DFT results

Crystal; Symmetry; Theory; Result
HgAu7; #225; r²SCAN+rVV10; volume per atom 17.6 Å³ per atom
Cd2ZnTe3; Cc; the study of doping limits (r²SCAN+rVV10, against HSE06's band edges); "n-type doping limit (E_CBM − EF) -0.04 eV; p-type doping limit above the VBM -0.37 eV; min(n-type doping limit below CBM, p-type doping limit above VBM) -0.37 eV"